First-principles data

r2SCAN+rVV10 with HSE06 band edges predicts that In2S3(001) (I41/amd) covered by Ag2O3(010) (Fdd2) has a VBM of the film relative to the substrate of -0.49 eV and a CBM of the film relative to the substrate of -0.72 eV.